reaction MoCp(CO)2(NO)(g) + 3 H2O(g) → Mo(s) + HCN(g) + 6 CO(g) + 5 H2(g)
functional: r2SCAN+rVV10//rev-vdW-DF2
remark: this method missed its lab check, putting depositions too far uphill
electronic reaction energy: 8.57 eV
reaction free energy with each gas at 1 bar (200 °C): 1.95 eV
reaction free energy with each gas at 1 bar (300 °C): 0.84 eV
reaction free energy with each gas at 1 bar (400 °C): -0.28 eV

reaction 1/2 [RuCl2(CO)3]2(g) + SiH4(g) → Ru(s) + SiCl2(g) + 3 CO(g) + 2 H2(g)
functional: RPBE//rev-vdW-DF2
remark: this method missed its lab check, putting depositions too far uphill
electronic reaction energy: 2.56 eV
reaction free energy with each gas at 1 bar (200 °C): -0.81 eV
reaction free energy with each gas at 1 bar (300 °C): -1.44 eV
reaction free energy with each gas at 1 bar (400 °C): -2.07 eV

the reaction RhCp(CO)2(g) + 23/12 O2(g) → Rh(s) + 2/3 CpH(g) + 5/3 CO2(g) + 2 CO(g) + 1/2 H2O(g)
functional: r2SCAN+rVV10//rev-vdW-DF2
remark: this method missed its lab check, putting depositions too far uphill
electronic reaction energy: -6.44 eV
reaction free energy with each gas at 1 bar (200 °C): -7.73 eV
reaction free energy with each gas at 1 bar (300 °C): -7.98 eV
reaction free energy with each gas at 1 bar (400 °C): -8.23 eV